First-principles data

## tetragonal CuPt (#141), neutral vacant platinum site (Va_Pt), 32-atom host supercell
r2SCAN+D3(BJ)-ATM results
electronic density of states near the Fermi level (within about 0.4 eV): 0.771 states/eV per atom

## tetragonal AgCa2In8 (#123)
vdW-DF3-opt1 results
electronic density of states near the Fermi level (within about 0.4 eV): 0.451 states/eV per atom

## monoclinic AgO4SrV (#11), neutral vanadium-on-strontium antisite defect, 28-atom host supercell
rMS-RPBEl results
remark: doubtful
M_tot per cell: 3 μ_B

## LiLa2FeO6 (R-3), Bi substituting for Li, 1 in 4
hybrid DFT (HSE06) results
remark: not the ground state
calculated HOMO-LUMO gap: 2.458 eV
M_tot per cell: 14 μ_B
highest spin magnetic moment among all atomic sites: 3.500 μ_B

## monoclinic Nb6Si5 (#15), neutral vacant silicon site (Va_Si) (next to 8 Nb and 2 Si), 44-atom host supercell
r2SCAN+rVV10 results
electronic density of states near the Fermi level (within about 0.4 eV): 0.509 states/eV per atom

## Ti3GaC (Cmcm)
hybrid DFT (HSE06) results
electronic density of states near the Fermi level (within about 0.4 eV): 0.456 states/eV per atom

## Br2S2Zr, bromine-site chlorine (Cl_Br) in a sheet, 3.57% Cl doping
hybrid DFT (HSE06) results
out-of-plane distance between the outermost atoms: 3.979 angstrom
average nearest-neighbor distance at the 2-coordinate dopant site: 2.616 angstrom
relative change in area per atom: -0.245 %

## orthorhombic C5Ta2Ti3(010) surface (#71), 4.4 Å slab
hybrid DFT (HSE06) results
electronic density of states near the Fermi level (within about 0.2 eV): 0.273 states/eV per atom

## CaAl2Si2-type As2BaMg2(11-20) surface, 13.4 Å slab
hybrid DFT (HSE06) results
average nearest-neighbor distance ⟨dNN⟩: 2.777 angstrom
extent of the slab's atomic coordinates along the surface normal: 11.26 angstrom
smallest interatomic separation: 2.598 angstrom

## orthorhombic calcium hafnium sulfide (#62)
hybrid DFT (HSE06) results
calculated min. direct gap: 2.339 eV

## ZrSe3 (P21/m)
DFT (LDA) results
calculated bandgap: 0.36 eV
experiment: optical gap 1.2 eV (ZrSe3 type, optical absorption)

## tetragonal CoCu2Ni3(110) surface (#99), 3.5 Å slab
DFT (LDA) results
remark: doubtful: it includes the strain energy of another functional's geometry
γ_surf: 2.90 J/m2